DFT results

DD-PBE0 on HSE06 geometries gives interstitial Y in diamond cubic Si in Fd-3m (charge +2, spin 1/2, about C3v symmetry, nucleus: Si with 4 Si at 2.31 to 2.54 Å and 1 Y at 2.55 Å, 2.55 Å from the atom with the most spin) (remark: the isotropic part lacks core polarization) an isotropic ²⁹Si hyperfine coupling a of -101 MHz and an axial ²⁹Si hyperfine coupling b (A∥ = a + 2b) of -3.16 MHz.

PBEsol on HSE06 geometries predicts that the fluorine–arsenic complex (F_O–As_Si) in α-quartz silicon(IV) oxide in P3_221 (charge -1, spin 1/2, about C1 symmetry, nucleus: Si with 4 O at 1.60 to 1.63 Å, 3.0 Å from the atom with the most spin) (remark: this charge is never the stable one; the isotropic part lacks core polarization) has an isotropic ²⁹Si hyperfine coupling a of -12.5 MHz and an axial ²⁹Si hyperfine coupling b (A∥ = a + 2b) of -1.14 MHz.

DD-PBE0 on HSE06 geometries predicts that boron replacing carbon (B_C) in 4H-carborundum (4H polytype, charge +1, spin 1, on the quasi-cubic site of C, about Cs symmetry, nucleus: Si with 3 C at 1.87 to 1.88 Å and 1 B at 2.01 Å, 2.01 Å from the atom with the most spin) (remark: the ground state is unsure; the isotropic part lacks core polarization) has an isotropic ²⁹Si hyperfine coupling a of 2.51 MHz and an axial ²⁹Si hyperfine coupling b (A∥ = a + 2b) of -7.99 MHz.

HSE06 predicts that sulfur replacing nitrogen (S_N) in β-trisilicon tetranitride (charge -2, spin 1/2, on the N site with 3 Si at a mean 1.74 Å, about C1 symmetry, nucleus: Si with 3 N at 1.79 to 1.80 Å and 1 S at 2.21 Å, with the most spin) (remark: this charge is never the stable one; the isotropic part lacks core polarization) has an isotropic ²⁹Si hyperfine coupling a of -444 MHz and an axial ²⁹Si hyperfine coupling b (A∥ = a + 2b) of -33.7 MHz.